Computed values

Task: estimate the r2SCAN result for Ru3LaB2 (P6/mmm).
Answer: density 9.46 g/cm³, cohesive energy 6.31 eV/atom and states at Fermi level 0.616 per eV per atom

Task: estimate the r2SCAN result for ScCsH2As2O8 (P-1).
Answer: density 3.83 g/cm³, energy above competing phases -7 meV/atom and cohesive energy 4.62 eV/atom

As measured, NaNO2 (Imm2) has a density of 2.168 g/cm³ (β, 298 K).
Task: estimate the r2SCAN result for NaNO2 (sodium nitrite) (Imm2).
Answer: density 2.21 g/cm³, energy above competing phases 29 meV/atom and cohesive energy 3.82 eV/atom

Task: estimate the r2SCAN result for AlAu6V2C (P2/m).
Answer: density 14.37 g/cm³, energy above competing phases 38 meV/atom, cohesive energy 4.36 eV/atom and states at Fermi level 0.42 per eV per atom

Task: estimate the r2SCAN result for ordered Ga1.125Al0.875O3 (P1).
Answer: density 5.15 g/cm³, energy above competing phases 28 meV/atom and cohesive energy 5.56 eV/atom

Q: What does r2SCAN give for Ga2Ir6B (Fm-3m)?
A: The density is 17.58 g/cm³, the energy above competing phases is 96 meV/atom, the cohesive energy is 6.24 eV/atom and the states at Fermi level is 0.57 per eV per atom.

Task: estimate the r2SCAN+rVV10 result for Pb2Pd3Cs (P-3m1).
Answer: density 9.00 g/cm³, energy above competing phases 45 meV/atom, cohesive energy 3.70 eV/atom and states at Fermi level 0.33 per eV per atom

Q: What does r2SCAN give for TaCaNa3O5 (P-1)?
A: The density is 4.93 g/cm³, the energy above competing phases is 13 meV/atom and the cohesive energy is 5.41 eV/atom.

Q: What does r2SCAN give for Ir2Re2B5 (P6_3/mmc)?
A: The density is 14.81 g/cm³, the energy above competing phases is 73 meV/atom, the cohesive energy is 7.01 eV/atom and the states at Fermi level is 0.34 per eV per atom.

Q: What does r2SCAN+rVV10 give for ThLi2Te3 (R-3)?
A: The density is 5.93 g/cm³, the energy above competing phases is 26 meV/atom and the cohesive energy is 4.13 eV/atom.

Experiment gives ThN2H2 (R-3m) a density of 7.01 g/cm³ (powder, X-ray density).
Q: What does r2SCAN+rVV10 give for ThN2H2 (Pa-3)?
A: The density is 7.84 g/cm³, the energy above competing phases is 114 meV/atom and the cohesive energy is 5.11 eV/atom.

Q: What does r2SCAN give for WSnSrO5 (Pnma)?
A: The density is 6.91 g/cm³ and the cohesive energy is 5.77 eV/atom.

Task: estimate the r2SCAN result for Heusler SnZrPd2.
Answer: density 9.80 g/cm³, cohesive energy 5.04 eV/atom and states at Fermi level 0.408 per eV per atom

Q: What does r2SCAN give for NbSBr (Imm2)?
A: The density is 4.96 g/cm³, the energy above competing phases is 14 meV/atom and the cohesive energy is 4.81 eV/atom.

Task: estimate the r2SCAN result for Zn2Cu3Ba (P6/mmm).
Answer: density 7.13 g/cm³, energy above competing phases 80 meV/atom, cohesive energy 2.83 eV/atom and states at Fermi level 0.45 per eV per atom

Task: estimate the r2SCAN+rVV10 result for BaLaAu (P63/mmc).
Answer: density 8.18 g/cm³, cohesive energy 3.83 eV/atom and states at Fermi level 1.067 per eV per atom